First-principles data

[PET-MAD-S 1.6 (machine-learned potential)] CsK2Bi (Immm, No. 71): formation energy = -0.54 eV/atom
[r2SCAN meta-GGA] Ag4OBrI (I4mm, No. 107): formation energy = -0.29 eV/atom
[rev-vdW-DF2] Hf2TiRh9 (P-3m1) (remark: doubtful: it includes the strain energy of another functional's geometry): formation energy = -0.72 eV/atom
[r2SCAN meta-GGA] InGa2AlSbAs3 (Amm2, No. 38): formation energy = -0.35 eV/atom
[MS1] Ti6AgGa (P-6m2, No. 187) (remark: doubtful: it includes the strain energy of another functional's geometry): formation energy = -0.14 eV/atom
[HSE06 hybrid DFT] ZrTi2ZnIn2 (I4/mmm, No. 139): formation energy = -0.23 eV/atom
[PET-OMAD-S (machine-learned potential)] In2SeI4 (I4/mmm): formation energy = -0.35 eV/atom
[PET-OMat-S (machine-learned potential)] AgAl7 (Fmmm): formation energy = 0.01 eV/atom